* AuW2Ti [No. 129], (1 1 0) facet: learned potential, on a structure that it relaxed and DFT didn't adsorption energy of CO by a learned potential, on a structure that it relaxed and DFT didn't -1.89 eV
* Pd4GaAl4 [R-3m], (0001) surface, slab: large: learned potential, on a structure that it relaxed and DFT didn't adsorption energy of CO by a learned potential, on a structure that it relaxed and DFT didn't -0.22 eV